DFT results

When BaAgP3O9 (P212121, orthorhombic) is calculated with r²SCAN, the largest shear thickness coupling k2 is 0.3 %, the largest clamped film e31f is 0.10 C/m² and the largest harvesting figure is 0.17 GPa.

When Ba3Ru2O9 (barium ruthenium oxide) (R-3c, rhombohedral) is calculated with r²SCAN, the rms displacement along one axis at 0 K (Ba) is 0.040 Å, the rms displacement along one axis at 0 K (Ru) is 0.034 Å and the rms displacement along one axis at 0 K (O) is 0.063 Å.

We ran r2SCAN and r2SCAN+rVV10 on AlGeSe (R-3m) and found that its highest polar longitudinal frequency is 416 cm-1.

We ran r²SCAN on BiSiF7 (P21) (remark: signs depend on the cell's orientation) and found that its second-harmonic coefficient (d22) is -0.32 pm/V, its second-harmonic coefficient (d16) is 0.23 pm/V, its second-harmonic coefficient (d14) is 0.07 pm/V and its second-harmonic coefficient (d23) is 0.06 pm/V.

When Ag2CdSiSe4 (I-42m, tetragonal) is calculated with r2SCAN and r2SCAN+rVV10, the electronic permittivity is 7.22, the ionic permittivity is 2.96, the refractive index is 2.69, the birefringence is 0.018, the reflectance below the gap is 0.209 and the electronic polarisability is 32.6 Å³ per formula unit.

We ran r²SCAN on Mg6SeS5 (C2/m, monoclinic) and found that its strongest infrared line is 228 cm-1, its strongest infrared line's intensity is 1940 km/mol, its total infrared intensity is 6598 km/mol and its highest polar longitudinal frequency is 393 cm-1.

When holes in Ca4PNSe (Cmcm) is calculated with r2SCAN with spin–orbit coupling, the highest power factor over relaxation time (300 K) is 6.3 ×10¹⁰ W/(m K² s), the highest power factor over relaxation time (600 K) is 18 ×10¹⁰ W/(m K² s) and the highest power factor over relaxation time (900 K) is 34 ×10¹⁰ W/(m K² s).

When MnFeGaO4 (Imma) is calculated with r2SCAN+U, the energy above hull is 8 meV/atom and the density is 5.30 g/cm³.

We ran HSE06 with spin–orbit coupling on electrons in BaIn(BF4)F2 (P1) and found that its highest power factor over relaxation time (with a coefficient of at least 100 microvolt per K, 600 K) is 10 ×10¹⁰ W/(m K² s).

We ran r²SCAN on Cu3PSe3S (Cm) and found that its electronic permittivity is 12.6, its ionic permittivity is 1.71, its refractive index is 3.55, its birefringence is 0.164, its reflectance below the gap is 0.314 and its electronic polarisability is 29.7 Å³ per formula unit.

We ran r2SCAN+U on Fe2V2O7 (iron vanadium oxide) (C2/m, monoclinic) (remark: without LO-TO splitting) and found that its top optical phonon is 889 cm-1.

When La2Y2Rh3 (I213) is calculated with r²SCAN, the superconducting temperature at other mu star (0.10) is 1.8 K and the superconducting temperature at other mu star (0.16) is 0.83 K.